Calculated properties

DD-PBE0 on HSE06 geometries predicts that the Os_Al defect in AlN (charge +2, spin 1/2, about Cs symmetry, nucleus: Os with 4 N at 1.87 to 2.01 Å, part of the defect and with the most spin) has a net spin on the atom (in its Voronoi cell) of 0.657 electrons.

r2SCAN gives V_Zn–N_O in ZnO (spin state with total moment 1 μB for defect charge 0 and 2 μB for defect charge -1, metastable form of the defect at charge 0) (remark: one charge is never the lowest (negative U); may be a broken-symmetry spin state; such barriers missed their lab check, and real ones can be far lower) a classical capture barrier from the configuration-coordinate curves (electron capture at charge 0) of 0.56 eV, a Marcus capture barrier (electron capture at charge 0) of 0.70 eV, a classical capture barrier from the configuration-coordinate curves (hole capture at charge -1) of 0.00 eV and a Marcus capture barrier (hole capture at charge -1) of 0.00 eV.

DD-r²SCAN predicts that Li_Ga–As_N in GaN (lowest-energy configuration for each charge state) (remark: not checked against measurements) has a relaxation volume (charge -2, Fermi level at the valence band top) of 16.0 Å³, a relaxation volume (charge -2, Fermi level at the conduction band bottom) of 3.9 Å³, a slope of the formation energy with tensile biaxial strain in the (001) plane (charge -2, Fermi level at the valence band top) of -287 meV/% and a slope of the formation energy with tensile strain under uniaxial stress along [100] (charge -2, Fermi level at the valence band top) of -97 meV/%.

r²SCAN+rVV10//rev-vdW-DF2 predicts that solid B3N9Cl6 (SMILES N#[N+]N1[B-](Cl)(Cl)N([N+]#N)[B-](Cl)(Cl)N([N+]#N)[B-]1(Cl)Cl) (P21/c molecular crystal with 4 formula units in the primitive unit cell) (remark: the same calculation in rev-vdW-DF2 missed its lab check on differences between like compounds; melting and decomposition are ignored; a very soft mode may overstate the entropy and pressure) has a log10 of the vapor pressure in Pa (0 °C) of -2.0, a log10 of the vapor pressure in Pa (25 °C) of -0.3, a log10 of the vapor pressure in Pa (50 °C) of 1.1, a log10 of the vapor pressure in Pa (100 °C) of 3.3 and a sublimation temperature at a vapor pressure of 1 Torr of 346 K.

rev-vdW-DF2 predicts that an ordered monolayer of the sulfonic acid C18H38O3S (R-SO3H → RSO3* + H*, R = octadecyl, H* on a surface anion) on unfunctionalized MgO(100) (Γ = 3.25 molecules nm⁻², 2/cell) (remark: this kind of calculation missed its lab check) has a monolayer thickness (from the uncoated surface's top atom to the molecules', not counting H) of 16.4 Å.

ωB97M-V/SMD//B3LYP-D4 predicts that Si-N bond breaking by HF(aq) plus H3O⁺(aq) in SiCN modeled as a SiF3-NHSi(CH3)3 cluster (3 extra explicit H2O, [preassociated etchant] = 1 M, associative mechanism) (remark: this method missed its lab check; no saddle was found, so a constrained structure stands in for it) has an electronic energy of the first transition state relative to the separated reactants (Si-F forms and H transfer) of -19.9 kJ/mol.

HSE06 on r²SCAN+rVV10 geometries predicts that antipolar orthorhombic (Pbca) Hf0.25Zr0.75O2 doped with 6.25 cat.% Ba, charge-compensated by oxygen vacancies on 3.12% of the O sites (relaxed lattice parameters and positions (zero stress), one Zr23Hf7Ba2O62 SQS, no configurational averaging) (remark: not checked against measurements) has a calculated band gap (counting any defect levels) of 5.38 eV.

HSE06 on r²SCAN geometries gives a Zn atom (bonded to 4 O; 2.09 Å from the defect) at an O vacancy (charge 0; the missing O was bonded to 2 Ga and 1 Zn; nearest metals Ga at 1.2 Å, Ga at 1.6 Å, Zn at 2.1 Å, Zn at 2.8 Å and Ga at 3.2 Å) in amorphous Ga-Zn-O with Ga:Zn = 1:1 (remark: such values missed their lab check; a learned potential made the glass) a quadrupole coupling C_Q of ⁶⁷Zn of -20.5 MHz.

HISS predicts that Li_i–Sr_Hf in monoclinic HfO2 (N↑ − N↓ equivalent to 0 μB at q = +1 and 1 μB at q = 0) (remark: one charge is never the lowest (negative U); one vibration describes it poorly; such values missed their lab check) has an effective phonon energy (charge +1, along the +1/0 configuration coordinate) of 67 meV, a Huang Rhys factor (charge 0, from the geometry of charge +1) of 100 and an effective phonon energy (charge 0, along the +1/0 configuration coordinate) of 43 meV.

r²SCAN+rVV10 gives one N2 molecule in amorphous La2Si2O7 (at one cell's bottleneck, in a ring of 2 La, 3 Si and 5 O atoms, centred 0.7 Å from the nearest atom of the undisturbed glass, closest contact N to O 2.47 Å, at the transition state) (remark: a learned potential made the glass; bonds of the glass change) a harmonic wavenumber of the guest with the glass held still (highest mode) of 2360 cm-1, a harmonic wavenumber of the guest with the glass held still (2nd highest mode) of 380 cm-1, a harmonic wavenumber of the guest with the glass held still (3rd highest mode) of 340 cm-1, a harmonic wavenumber of the guest with the glass held still (4th highest mode) of 230 cm-1 and a harmonic wavenumber of the guest with the glass held still (5th highest mode) of 150 cm-1.

HSE06-D3(BJ)//r²SCAN+rVV10 gives the etch step (*O)3SiCl + HF(g) → (*O)2SiClF + *OH (HF breaking the Si-O back bond) on α-cristobalite SiO2(101) surface with a coverage of 4.9 Cl/nm² (1.63 nm² slab model) (remark: not checked against measurements) an adsorption energy before reaction (negative if bound) of -0.19 eV, a reaction energy (from the separated reactants to the product) of 0.64 eV and a reaction energy (from the separated reactants to the product, at the best site found) of -0.22 eV.

ωB97X-D3(BJ) predicts that the gas-phase adduct of Ta(NH2)I4 with NH3 preceding protonolysis to Ta(NH2)2I3 and HI (multiplicity: singlet) has a H-I distance (bond that the reaction forms) of 2.96 Å and a H-I Mayer bond order (bond that the reaction forms) of 0.00.

r²SCAN+rVV10 predicts that polar orthorhombic (Pca21) ZrO2 with La on 6.25% of the cation sites and W on 3.12% of the cation sites (stress-free, one quasi-random Zr29La2WO64 cell, uniform polarization reversal with oxygen crossing the cation planes, through Pbcm) (remark: not checked against measurements) has a switching barrier of 122.6 meV per formula unit, an energy of the reversed state relative to the start, with the dopants left in place of 2.6 meV per formula unit and a spontaneous polarization (half the charge switched along c) of 67.1 μC/cm².

TASK predicts that interstitial O near the interface of SiO2 on GaN(1-100) (5.4 Å into the GaN from interface 1, bonded to 4 Ga at charge +2, bonded to 1 Ga + 1 N at charge 0) (remark: one site in one model; includes a wider rearrangement of the stack; the defect moves or rebonds away from this site; the same calculation in HSE06 missed its lab check) has a transition level above valence band of GaN (+2/+1) of 0.90 eV and a transition level above valence band of GaN (+1/0) of 0.97 eV.

r2SCAN gives interstitial H in amorphous In-Ga-Zn oxide (In:Ga:Zn = 1:1:2) (charge -1, with H bonded to Zn at 1.61 Å, Ga at 1.76 Å, and 2.36 Å from the nearest O) (remark: a learned potential made the glass; this method's wavenumbers just missed their lab check) a highest harmonic wavenumber of H of 1801 cm-1 and a Bader charge of H of -0.46 e.

LAK on r²SCAN geometries predicts that an In atom (bonded to 6 O; to 5 O without the defect; 2.04 Å from the defect) at an O vacancy with one H 4.3 Å away (charge +1; as H on metal; the missing O was bonded to 1 In and 2 Ga; the metals nearest to the vacant site are Ga at 1.9 Å, In at 2.0 Å, Ga at 2.3 Å, In at 2.9 Å and Ga at 3.5 Å) in amorphous In-Ga oxide (In:Ga = 1:2) (remark: such values missed their lab check, which had only other elements; a learned potential made the glass) has a quadrupole coupling C_Q of ¹¹⁵In of -268 MHz.

r²SCAN+rVV10 predicts that a shorted parallel-plate capacitor made of (0001)-oriented WZ Al0.67Sc0.33N and (111)-oriented, titanium-terminated TiN electrodes (8 cation planes thick, ordered alloy with zigzag chains of the rarer cation, rock-salt TiN strained to fit the film, abrupt single-domain model, with 1 N removed and 1 O added for each outermost cation at its top interface, polarized toward the top interface, at the interface that the polarization points toward) (remark: not checked against measurements; the electrode is strained by up to 5.6%) has a distance from the film's outermost cations to the electrode's first plane of 2.45 Å, a buckling of the electrode's first plane of 0.13 Å, a Bader charge of the nearer half of the electrode of 1.20 e/nm², a mean Bader charge of the film's outermost O of -1.66 e and a greatest height of the film's O beyond its outermost cations of -0.83 Å.

RPBE//rev-vdW-DF2 predicts that Cl adatom on the Si-terminated (011) facet of PtSi, with lattice parameters b < a < c and 3.8 CH3 per nm² preadsorbed (lateral cell area: 1.58 nm²) (remark: the same calculation in rev-vdW-DF2 missed its lab check on clean surfaces) has an adsorption energy (negative if bound) of -3.53 eV and a change in adsorption energy from the clean surface (positive if weaker) of -0.05 eV.

r²SCAN-D4/SMD//B3LYP-D4 predicts that the aqueous oxidation of the Ge-H bond of Ge(SiH3)3-H (a cluster model of SiGe) by H2O2 with HF (3 further explicit waters, etchant at 1 mol/L, its parts already together, one-step oxidation) (remark: this method missed its lab check; the change with temperature is unreliable; B3LYP-D4 and ωB97M-V disagree, so the saddle may be misplaced; ωB97M-V's barriers for Ge and SiGe are far above those from measured etch rates) has a log10 of the Eyring rate per bond in s⁻¹ (80 °C, 1 mol/L of preassociated etchant) of -0.2.

harmonic transition-state theory on r²SCAN+rVV10//rev-vdW-DF2 predicts that splitting of BHOC(CH3)(CHC(CH3)(O))* on Rh(100) into co-product adsorbates acetylacetonate (acac*) and BH* (acac: acetylacetonate) (remark: the same calculation in rev-vdW-DF2 missed its lab check on barriers; a bond is so stretched that an adsorbate may be little more than its pieces; a lower path, on which other bonds change too, may exist; the barrier may be far too high, as the path may not begin at the reactant's lowest pose; further bonds break past the saddle) has a log10 of the forward rate constant in s⁻¹ (200 °C) of 4.3, a log10 of the forward rate constant in s⁻¹ (300 °C) of 6.0 and a log10 of the forward rate constant in s⁻¹ (400 °C) of 7.2.

r²SCAN+rVV10 predicts that a free-standing Hf0.5Zr0.5O2 slab (parent phase: polar orthorhombic Pca21, orientation: (010), cation layers: 6) (pristine surfaces, 1×2 lateral cell, c-axis polarization, Hf and Zr occupying alternate cation planes) (remark: not checked against measurements; it may have no barrier to the lower form; only metastable) has a mean bond length in cation layer 1 (counted from the face with the higher vacuum level) of 2.056 Å, a mean bond length in cation layer 2 (counted from the face with the higher vacuum level) of 2.135 Å, a mean bond length in cation layer 3 (counted from the face with the higher vacuum level) of 2.152 Å, a mean bond length in cation layer 4 (counted from the face with the higher vacuum level) of 2.141 Å, a mean bond length in cation layer 5 (counted from the face with the higher vacuum level) of 2.134 Å and a mean bond length in cation layer 6 (counted from the face with the higher vacuum level) of 2.080 Å.

r2SCAN gives Si_Zr–Si_Zr in monoclinic ZrO2 (charge +1, C1 symmetry, local vibrational mode: the 3rd highest of 3, mainly a stretch of O-Si) a share of the mode's kinetic energy (on an O 1.66 Å from the defect's Si) of 0.54, a share of the mode's kinetic energy (on an O 1.64 Å from the defect's Si) of 0.21, a share of the mode's kinetic energy (on the defect's Si with the shorter distance to its nearest O) of 0.12, a share of the mode's kinetic energy (on an O 1.65 Å from the defect's Si) of 0.04 and a share of the mode's kinetic energy (on an O 1.77 Å from the defect's Si) of 0.03.

rev-vdW-DF2//r²SCAN+rVV10 gives the etch reaction CdF2(s) + 2 HI(g) → CdI2(g) + 2 HF(g) of bulk CdF2 crystal in Fm-3m (remark: only r2SCAN+rVV10 has a lab check's verdict) an overall reaction energy per atom removed of 0.18 eV.

r2SCAN predicts that an O atom (bonded to 2 Ga; 3.97 Å from the defect) at an O vacancy (charge 0; the missing O was bonded to 3 Ga; nearest metals Ga at 1.5 Å, Ga at 1.6 Å, Ga at 2.8 Å, Ga at 3.1 Å and Ga at 3.7 Å) in amorphous Ga-Zn-O with Ga:Zn = 5:1 (remark: not checked against measurements; a learned potential made the glass; with the core hole its sign may differ) has an initial-state O 1s binding-energy shift (relative to its element's mean in the defect-free film) of -0.41 eV and an initial-state O 1s binding-energy shift (relative to the same atom without the defect) of 0.30 eV.

RPBE on r²SCAN geometries predicts that the Ta_Ti defect in RuTi in Pm-3m (chemical potentials bounded by the elemental phases or spontaneous vacancy formation, competing compounds not considered) (remark: not checked against measurements) has a solution energy (Ru-rich, Ta from bulk Ta) of -0.93 eV and a solution energy (Ti-rich, Ta from bulk Ta) of 0.56 eV.

HSE06 gives F_i–Mg_In in bixbyite In2O3 in Ia-3 (charge -1, spin 1/2, on the In site with 6 O at a mean 2.18 Å, about C1 symmetry, nucleus: In with 5 O at 2.12 to 2.20 Å and 1 F at 2.13 Å, 3.11 Å from the atom with the most spin) (remark: a lower, rearranged state exists) a quadrupole coupling eQVzz/h of ¹¹⁵In of 230 MHz, a field-gradient asymmetry η of 0.16, a net spin on the atom (in its Voronoi cell) of -0.002 electrons, a net s spin on the atom (in its PAW sphere) of -0.001 electrons and a net p spin on the atom (in its PAW sphere) of -0.001 electrons.

optB88-vdW//rev-vdW-DF2 gives the reaction Si2H6* → 2 SiH3* on Ni-terminated δ-Ni2Si(100) (axes b < a < c) precovered with 2.9 PF3 per nm² (1.05 nm² cell) (remark: the same calculation in rev-vdW-DF2 missed its lab check on clean surfaces' barriers; the barrier may be too high, as the path starts above the reactants' lowest state; the saddle has no imaginary mode on a rigid slab; the layer rearranges into a higher form than its reference, and a lower one may exist; the barrier may be too low, as DFT didn't follow the whole path; the clean surface was searched harder than the layer; an earlier saddle may be higher) an energy of the transition state less that on the clean surface, both relative to the gas of 0.36 eV.

HSE06 gives Sb_Sn–Al_Sn in rutile SnO2 in P4_2/mnm (charge +1, spin 1/2, about C1 symmetry, nucleus: Al with 6 O at 1.85 to 2.12 Å, part of the defect, 2.12 Å from the atom with the most spin) a quadrupole coupling eQVzz/h of ²⁷Al of -3.69 MHz, a field-gradient asymmetry η of 0.72, a net spin on the atom (in its Voronoi cell) of -0.007 electrons, a net s spin on the atom (in its PAW sphere) of -0.001 electrons, a net p spin on the atom (in its PAW sphere) of -0.003 electrons and a net d spin on the atom (in its PAW sphere) of -0.002 electrons.

DD-PBE0 gives interstitial H in amorphous In-Hf-Zn oxide (In:Hf:Zn = 3:1:2) (145-atom sample no. 2) (remark: a learned potential made the glass; the activation energy is too high, to judge by measurements on In-Ga-Zn oxides) a long-range migration barrier from the deepest site (charge +1) of 1.19 eV.

ωB97X-D3(BJ) predicts that the protolytic elimination of CH4 from Ga(CH3)3 + PH3 to form Ga(CH3)2(PH2) in the gas phase has a Ga-C distance (reacting bond in the first reactant) of 1.97 Å, a Ga-C Mayer bond order (reacting bond in the first reactant) of 1.03, a Hirshfeld charge on the Ga in the first reactant of 0.52 e, a H-P distance (reacting bond in the second reactant) of 1.42 Å and a H-P Mayer bond order (reacting bond in the second reactant) of 0.98.

r²SCAN+rVV10 predicts that the reaction P-O + HBr → P-Br + H-O of one molecule with one P-O bond in borophosphosilicate glass with a 3:2:14 molar ratio of boron to phosphorus to silicon (model composition Si28B6P4O75) (one representative site: d(P–O) = 1.58 Å, ∠P–O–B = 140°, attacked P neighbors 4 O, leaving O neighbors 1 B + 1 P) (remark: the glass is a bond-switching model; the highest of 2 saddles) has a zero-point correction to the transition-state energy (relative to the free gas and the empty glass) of 0.02 eV.

r²SCAN+rVV10 predicts that the etch step *RuF3 + *F → RuF4(g) (the Ru is an adatom, and takes F from the terrace) on Ru(10-10) with a terrace F coverage of 1.1 nm⁻² (A = 0.92 nm² per surface cell) (remark: r2SCAN+rVV10's magnetism here may be an artefact) has a Bader charge of the reacting F atom at the transition state of -0.68 e.